Computed values

| formula | space group | functional | remark | alloy formation enthalpy from the I4/mmm parent compounds Sr₄PbTe₅ and Ba₄PbTe₅ [meV/atom] |
|---|---|---|---|---|
| Ba₇SrPb₂Te₁₀ | Amm2, orthorhombic | PET-MAD-S 1.6 (machine-learned potential) | doubtful: the cell and its end members may not have kept one structure | 6.046 |